DFT results

* BeCdSeTe (Pmm2, No. 25), +1.5% [001] uniaxial strain: r2SCAN first-shell Te bond distance (max.) 2.469 Å, mean transverse normal strain -0.556 %
* PbMgSSe (P63mc), at 1 GPa: HSE06 computed minimum direct band gap 2.695 eV
* PtGe$_{2}$ (Pnnm, No. 58), +2% (001) biaxial strain, out-of-plane dimension fixed: r2SCAN density of states within about 0.2 eV of the Fermi energy 0.367 states/eV per atom, strain energy per atom 15.16 meV/atom, avg. in-plane stress (+ = tension) 6.507 GPa
* rock-salt ZrN (Fm$\bar{3}$m, No. 225): LDA density of states within about 0.2 eV of the Fermi energy 0.315 states/eV per atom, mean Fermi speed 10.66 10⁵ m/s
* Hf$_{2}$Ta$_{3}$VC$_{6}$ (P$\bar{3}$m1, No. 164): PBEsol (remark: without LO-TO splitting) top zone-centre optical mode 715 cm⁻¹
* Mg$_{4}$SiGeO$_{8}$ (F$\bar{4}$3m, No. 216): MACE-MPA-0 (machine-learned potential) longitudinal acoustic velocity (polycrystalline average) 8.761 km/s, transverse elastic wave velocity in the polycrystal 5.148 km/s, Θ$_{D}$ (elastic) 784.8 K
* VTiSiGe3 (C2): r2SCAN mean bond length between the V site and its 14 nearest neighbours 2.863 Å
* TaCo$_{2}$B$_{4}$ (Immm, No. 71): PBEsol (remark: without LO-TO splitting) top zone-centre optical mode 823 cm⁻¹
* Sn2Si7C (R3m): HSE06 V/N 20.5 A^3/atom
* Hf$_{3}$ZrO$_{8}$ (P$\bar{4}$m2, No. 115), (100)-plane biaxial strain: -0.75%: PBE0-1/3 computed E$_{gap}$ 7.58 eV
* KRhSe$_{2}$ (R3m, No. 160): PET-OMAD-S (machine-learned potential) lowest ω$_{opt}$(Γ) (< 0 if imaginary) 98.53 cm⁻¹, mean κ$_{lat}$ (T = 300 K) 4.896 W m-1 K-1, κ$_{L}$ (⊥ c, 300 K) 6.528 W m-1 K-1, lattice contribution to the c-axis thermal conductivity at 300 K 1.630 W m-1 K-1, orientation-averaged phonon thermal conductivity at 300 K for isotopically pure material 4.970 W m-1 K-1
* AuGeAs2 (C2/m), +1.5% biaxial strain in the (010) plane: HSE06 computed E$_{gap}$ 0.00 eV
* CaInSe$_{2}$ (P4/mmm, No. 123): r2SCAN (remark: without LO-TO splitting) top zone-centre optical mode 198 cm⁻¹
* LuZr3 (Pmm2): PBEsol bulk modulus B$_{0}$ 85 GPa
* In$_{2}$Ga$_{3}$NAs$_{4}$ (R3m, No. 160): r2SCAN ρ 5.608 g/cm³, ⟨d$_{NN}$⟩ 2.343 Å, lattice constant a 3.975 Å, c-axis lattice parameter 48.84 Å, mean bond length between the N site and its 4 nearest neighbours 2.257 Å
* KSrRhF$_{6}$ (P312, No. 149), (11$\bar{2}$0)-plane biaxial strain: +1.5%: RS-DDH computed minimum direct band gap 7.388 eV
* BaCaSe2O6 (R-3): r2SCAN lowest ω$_{opt}$(Γ) (< 0 if imaginary) 69.57 cm⁻¹
* Na2SCl4IBr (I4): SOGGA mean electronic dielectric constant ε$_{∞}$ 4.608, static refractive index n(0) averaged over directions 2.147, signed birefringence (n$_{ε}$ − n$_{ω}$) 0.580
* PdRh$_{2}$Ga$_{3}$ (P4/mmm, No. 123): PET-OMat-S (machine-learned potential) elastic stiffness coefficient c$_{44}$ 57.03 GPa, ν$_{VRH}$ 0.362, longitudinal acoustic velocity (polycrystalline average) 4.696 km/s, transverse elastic wave velocity in the polycrystal 2.182 km/s, Θ$_{D}$ (elastic) 300.6 K
* CsIF6 (R-3m): SevenNet-l3i5 (machine-learned potential) V/N 20.4 A^3/atom
* Mg$_{2}$CdAu$_{3}$Zn$_{2}$ (Immm, No. 71): r2SCAN E$_{form}$ -0.34 eV/atom
* RbKAu$_{2}$SeS (Amm2, No. 38), (001)-plane biaxial strain: -1%: SCAN+rVV10 strain energy per atom 0.686 meV/atom, avg. in-plane stress (+ = tension) -0.338 GPa
* Ta$_{5}$Ru (C2/m, No. 12), +3% [010] uniaxial strain: r2SCAN+D3(BJ)+SOC computed E$_{gap}$ 0.00 eV
* SrCa2As2 (P-3m1), +2.4% biaxial strain in the (0001) plane: PET-OMat-S (machine-learned potential) strain energy per atom 7.058 meV/atom, avg. in-plane stress (+ = tension) 1.455 GPa